DFT results

## the gas-phase dissociation Nb(OMe)⁻ → Nb + OCH3⁻
ωB97M-V//ωB97X-D3(BJ) results
remark: not checked against measurements
dissociation energy at 0 K: 3.38 eV

## gas-phase dissociation Ta(NtBu)F3⁻ → Ta(NtBu)F2 + F⁻
ωB97M-V//ωB97X-D3(BJ) results
remark: not checked against measurements
dissociation energy at 0 K: 3.83 eV

## the gas-phase dissociation Ti(NMe2)2(OH)⁻ → Ti(NMe2)2⁻ + OH
ωB97M-V//ωB97X-D3(BJ) results
remark: not checked against measurements; a ground state's spin is unsure; spin-contaminated
dissociation energy at 0 K: 4.90 eV

## gas-phase fragmentation of the Ru(CO)2⁻ anion to Ru(CO)⁻ and neutral CO
ωB97M-V//ωB97X-D3(BJ) results
remark: not checked against measurements
dissociation energy at 0 K: 1.79 eV

## gas-phase dissociation InH(OH2)⁻ (in loosely held pieces) → In(OH2)⁻ (as loosely held pieces) + H
ωB97M-V//ωB97X-D3(BJ) results
remark: not checked against measurements
dissociation energy at 0 K: 2.58 eV

## removal of one neutral fluorine atom from AlHF2⁺ in vacuum to leave AlHF⁺
ωB97M-V//ωB97X-D3(BJ) results
remark: not checked against measurements
dissociation energy at 0 K: 2.45 eV

## gas-phase dissociation Ru(CO)2(CNMe)⁻ → Ru(CO)2 + CNMe⁻ (as loosely held pieces), CNMe: methyl isocyanide
ωB97M-V//ωB97X-D3(BJ) results
remark: not checked against measurements
dissociation energy at 0 K: 2.98 eV

## I atom loss from gas-phase GeBrI3⁻ to give GeBrI2⁻
ωB97M-V//ωB97X-D3(BJ) results
remark: not checked against measurements
dissociation energy at 0 K: 1.00 eV

## TiH2Cl2⁻(g) → TiH2Cl(g) + Cl⁻(g)
ωB97M-V//ωB97X-D3(BJ) results
remark: not checked against measurements
dissociation energy at 0 K: 3.06 eV

## gas-phase dissociation tBuCl⁻ (in loosely held pieces) → tBu + Cl⁻, parent molecule: tert-butyl chloride
ωB97M-V//ωB97X-D3(BJ) results
remark: not checked against measurements
dissociation energy at 0 K: 0.32 eV

## gas-phase dissociation InMe3(NCMe)⁻ → InMe3⁻ + MeCN, NCMe: acetonitrile
ωB97M-V//ωB97X-D3(BJ) results
remark: not checked against measurements
dissociation energy at 0 K: 0.36 eV

## gas-phase dissociation GeCp(OH)⁺ (rearranged) → GeCp + OH⁺
ωB97M-V//ωB97X-D3(BJ) results
remark: not checked against measurements
dissociation energy at 0 K: 9.13 eV

## gas-phase dissociation GeEt⁻ → Ge⁻ + C2H5
ωB97M-V//ωB97X-D3(BJ) results
remark: not checked against measurements
dissociation energy at 0 K: 2.03 eV

## the gas-phase dissociation SiCl(OEt)⁻ → SiCl⁻ + OEt
ωB97M-V//ωB97X-D3(BJ) results
remark: not checked against measurements; a structure keeps a stray imaginary mode
dissociation energy at 0 K: 4.03 eV

## gas-phase dissociation c-C4HF7⁻ (much stretched) → c-C4F7⁻ + H, parent molecule: heptafluorocyclobutane
ωB97M-V//ωB97X-D3(BJ) results
remark: not checked against measurements
dissociation energy at 0 K: 1.44 eV

## gas-phase dissociation Zr(NMe2)2(OH)2⁺ → Zr(NMe2)(OH)2⁺ + NMe2
ωB97M-V//ωB97X-D3(BJ) results
remark: not checked against measurements
dissociation energy at 0 K: 2.46 eV

## gas-phase fragmentation of the Co(CO)2(NO)(NH3)⁻ anion to Co(CO)2(NH3)⁻ and neutral NO
ωB97M-V//ωB97X-D3(BJ) results
remark: not checked against measurements; the double hybrid and the other functionals disagree; spin-contaminated; the ion is at best metastable
dissociation energy at 0 K: 1.96 eV

## gas-phase dissociation CH2FCHF⁻ (in loosely held pieces) → CH2FCH⁻ (as loosely held pieces) + F, parent molecule: 1,2-difluoroethyl radical
ωB97M-V//ωB97X-D3(BJ) results
remark: not checked against measurements
dissociation energy at 0 K: 5.34 eV

## gas-phase dissociation ZrCl4(SMe2)⁻ → ZrCl3(SMe2) + Cl⁻
ωB97M-V//ωB97X-D3(BJ) results
remark: not checked against measurements
dissociation energy at 0 K: 2.57 eV

## gas-phase dissociation SiMe2(OH)2⁺ → SiMe2(OH) + OH⁺
ωB97M-V//ωB97X-D3(BJ) results
remark: not checked against measurements
dissociation energy at 0 K: 9.21 eV

## the gas-phase dissociation Sb(OMe)⁻ → Sb + OCH3⁻
ωB97M-V//ωB97X-D3(BJ) results
remark: not checked against measurements
dissociation energy at 0 K: 2.18 eV

## gas-phase dissociation SiH3(OCH2CF3)⁺ (in loosely held pieces) → SiH3⁺ + OCH2CF3
ωB97M-V//ωB97X-D3(BJ) results
remark: not checked against measurements
dissociation energy at 0 K: 2.39 eV

## removal of one neutral bromine atom from GeBrI⁺ in vacuum to leave GeI⁺
ωB97M-V//ωB97X-D3(BJ) results
remark: not checked against measurements
dissociation energy at 0 K: 1.20 eV

## the gas-phase dissociation MoCp(NH2)2⁺ → Mo(NH2)2 + Cp⁺
ωB97M-V//ωB97X-D3(BJ) results
remark: not checked against measurements; a ground state's spin is unsure
dissociation energy at 0 K: 5.78 eV

## gas-phase dissociation GaCpCl2⁺ (rearranged) → GaCl2 + Cp⁺
ωB97M-V//ωB97X-D3(BJ) results
remark: not checked against measurements
dissociation energy at 0 K: 2.42 eV

## gas-phase dissociation InMe2(NC4H8)⁻ → InMe(NC4H8)⁻ + CH3, ligand: pyrrolidino
ωB97M-V//ωB97X-D3(BJ) results
remark: not checked against measurements
dissociation energy at 0 K: 1.46 eV

## the gas-phase dissociation AlCl2(OEt)⁻ → AlCl2⁻ + OEt
ωB97M-V//ωB97X-D3(BJ) results
remark: not checked against measurements; a structure keeps a stray imaginary mode
dissociation energy at 0 K: 3.21 eV

## gas-phase dissociation GeMe3(OCH2CF3)⁻ → GeMe3 + OCH2CF3⁻
ωB97M-V//ωB97X-D3(BJ) results
remark: not checked against measurements; the ion is at best metastable; a dipole-bound anion wouldn't show in this basis
dissociation energy at 0 K: 0.98 eV

## the gas-phase dissociation HfCl3(NMe2)⁺ → HfCl3 + NMe2⁺
ωB97M-V//ωB97X-D3(BJ) results
remark: not checked against measurements; a ground state's spin is unsure; the ion is taken intact, though it has a lower isomer
dissociation energy at 0 K: 4.48 eV

## the gas-phase dissociation HfCp(OH)2⁻ → Hf(OH)2⁻ + Cp
ωB97M-V//ωB97X-D3(BJ) results
remark: not checked against measurements
dissociation energy at 0 K: 4.10 eV

## gas-phase dissociation MoMeCl⁻ → MoCl + CH3⁻
ωB97M-V//ωB97X-D3(BJ) results
remark: not checked against measurements
dissociation energy at 0 K: 3.75 eV

## gas-phase dissociation 2-C5F8⁺ → CF3CCCF2 + CF3⁺, parent molecule: octafluoro-2-pentyne
ωB97M-V//ωB97X-D3(BJ) results
remark: not checked against measurements
dissociation energy at 0 K: 0.86 eV